Simulation summary

HISS gives a neutral As-on-In antisite (site 1 of 2) in InGa2N2As (P3m1) (48-atom cell) (remark: doubtful) a total magnetization of the cell of 0.500 μB and a maximum spin magnetic moment on a single atom of 0.046 μB.
HSE06 hybrid DFT predicts that substitutional Ta on the vanadium site (site 2 of 3) in Ba₅V₅O₁₄ (P3̄m1, trigonal) (1 out of 5) has a total magnetization of the cell of 5 μB and a maximum spin magnetic moment on a single atom of 2.044 μB.
DFT-LDA predicts that substitutional Nb on the As site in Ge₂As₂Te₅ (P3̄m1, trigonal) (1 out of 8) has a total magnetization of the cell of 1.931 μB and a maximum spin magnetic moment on a single atom of 1.024 μB.
HSE06 hybrid DFT gives substitutional Cd on the Mn site in CuMnTe₂ (P4̄m2, tetragonal) (Cd doping level: 25%) (remark: doubtful: the smearing may have much effect on the result) a total magnetization of the cell of 11.13 μB.
DFT (PBEsol) gives In substituting for Ti in TiSi5C6 (R3) (1 in 4) a total magnetization of the cell of 0.966 μB and a maximum spin magnetic moment on a single atom of 0.171 μB.
r2SCAN+rVV10 predicts that Ti substituting for Al (4-fold site) in Ca2Al2O5 (Ima2) (1 in 8) has a total magnetization of the cell of 1 μB and a maximum spin magnetic moment on a single atom of 0.610 μB.
DFT (PBEsol) gives a neutral vacancy on the Ni sublattice (site 3 of 3) in CoPt₃Ni₂ (C2/m, monoclinic) (calculated in a cell of 36 atoms) (remark: doubtful) a total magnetization of the cell of 25.4 μB.
HSE12s predicts that a neutral W interstitial in WMo2VSe8 (Pmm2) (24-atom cell) has a total magnetization of the cell of 4.302 μB and a maximum spin magnetic moment on a single atom of 2.224 μB.
mBEEF gives Er substituting for W in wolframite-type MgWO4 (P2/c) (1 in 4) a total magnetization of the cell of 6 μB and a maximum spin magnetic moment on a single atom of 2.824 μB.
optPBE-vdW predicts that a neutral vacancy on the N sublattice in RaThN₂ (P6₃/mmc, hexagonal) (calculated in a cell of 32 atoms) (remark: doubtful) has a total magnetization of the cell of 0.287 μB and a maximum spin magnetic moment on a single atom of 0.024 μB.
v2-sregTM gives substitutional Sc on the Nb site in Li₃NbO₄ (lithium orthoniobate) (I4̄3m, cubic) (1 out of 4) a total magnetization of the cell of 1.995 μB and a maximum spin magnetic moment on a single atom of 0.462 μB.
r2SCAN+D3(BJ) predicts that a neutral vacancy on the Ta sublattice in ScHfTaO₆ (P4₂nm, tetragonal) (calculated in a cell of 36 atoms) has a total magnetization of the cell of 5 μB and a maximum spin magnetic moment on a single atom of 1.099 μB.
DFT (PBEsol) gives a neutral Ga interstitial in InCrGaF6 (C2) (27-atom cell) a total magnetization of the cell of 11 μB and a maximum spin magnetic moment on a single atom of 3.159 μB.
r2SCAN meta-GGA gives substitutional I on the Se site in CsCuCdSe₂ (Cmme, orthorhombic) (1 out of 12) (remark: doubtful: the moment doesn't fit the electron count, so bands are partly filled on this k-mesh) a total magnetization of the cell of 0.835 μB and a maximum spin magnetic moment on a single atom of 0.103 μB.
DFT (PBEsol) predicts that substitutional Hf on the Ga site in wurtzite gallium arsenide (Hf doping level: 6.25%) (remark: doubtful: the moment doesn't fit the electron count, so bands are partly filled on this k-mesh) has a total magnetization of the cell of 0.571 μB and a maximum spin magnetic moment on a single atom of 0.166 μB.
DD-r2SCANH predicts that a neutral Mo interstitial in Fr2MoOCl5 (I4mm) (36-atom cell) has a total magnetization of the cell of 8 μB and a maximum spin magnetic moment on a single atom of 2.233 μB.
MS0 predicts that substitutional In on the Cd site (site 1 of 3) in Mg₃Cd₃Se₂Te₄ (P3m1, trigonal) (1 out of 9) (remark: doubtful: the moment doesn't fit the electron count, so bands are partly filled on this k-mesh) has a total magnetization of the cell of 0.778 μB and a maximum spin magnetic moment on a single atom of 0.194 μB.
PBE0-1/3 gives a neutral vacancy on the Au sublattice in KAuSe₂ (P4/mbm, tetragonal) (calculated in a cell of 32 atoms) (remark: doubtful) a total magnetization of the cell of 0.000 μB and a maximum spin magnetic moment on a single atom of 0.000 μB.
r2SCAN meta-GGA predicts that a neutral interstitial Cu atom in HfZrO₄ (HZO) (I4₁md, tetragonal) (calculated in a cell of 24 atoms) has a total magnetization of the cell of 1 μB and a maximum spin magnetic moment on a single atom of 0.130 μB.
optB88-vdW gives substitutional S on the I site (4-fold site) in BaI₂ (barium iodide) (P31m, trigonal) (1 out of 18) a total magnetization of the cell of 0.997 μB and a maximum spin magnetic moment on a single atom of 0.354 μB.
MGGAC predicts that a neutral vacancy on the S sublattice (next to 3 Zr) in HfZrSSe₃ (P3m1, trigonal) (calculated in a cell of 48 atoms) (remark: doubtful: the moment doesn't fit the electron count, so bands are partly filled on this k-mesh) has a total magnetization of the cell of 1.866 μB and a maximum spin magnetic moment on a single atom of 0.257 μB.
r2SCAN+D3(BJ)-ATM gives substitutional Bi on the Si site in Ag₂CdSiS₄ (Pmn2₁, orthorhombic) (1 out of 4) a total magnetization of the cell of 1 μB and a maximum spin magnetic moment on a single atom of 0.188 μB.
Hartree-Fock gives substitutional O on the N site (site 2 of 3) in SrZnC₂N₄ (P2₁/m, monoclinic) (1 out of 16) a total magnetization of the cell of 1 μB and a maximum spin magnetic moment on a single atom of 0.261 μB.
DFT (PBEsol) predicts that a neutral vacancy on the Cs sublattice in Cs₂SbOF₅ (I4mm, tetragonal) (calculated in a cell of 36 atoms) has a total magnetization of the cell of 1 μB and a maximum spin magnetic moment on a single atom of 0.240 μB.